| Compound | System | Theory | Remark | Result |
|---|---|---|---|---|
| amorphous InGaZnO4 (cooled at 3 K/ps) | Ga atom (bonded to 5 O; 2.01 Å from the defect) at an O vacancy (charge +2; the missing O was bonded to 2 In and 2 Ga; nearest metals Ga at 2.0 Å, Ga at 2.3 Å, In at 2.5 Å, In at 2.5 Å and Ga at 3.0 Å) | LAK on r2SCAN geometries | such values missed their lab check; a learned potential made the glass | C_Q(⁷¹Ga) 12.8 MHz |
| amorphous SiO2 with 4.1 OH per nm² | reaction [C4H11O2Si]* + Ru(tmm)(CO)3 → [C4H11O2Si]Ru(tmm)(CO)2* + CO (Ru(tmm)(CO)3 = tricarbonyl(trimethylenemethane)ruthenium) at a full inhibitor layer of butyltrihydroxysilane (bound by Si(nBu)(OH)3 + H* → SiC4H11O2* + H2O; 2.8 per nm²), less one molecule per cell,, 1.45 nm² cell | optB88-vdW//r2SCAN+rVV10 | not checked against measurements; one patch of a glass that a learned potential made; the slab has a lower form | energy of the adsorbed products relative to the separated reactants 0.53 eV; ΔE, separated reactants → separated products 0.77 eV |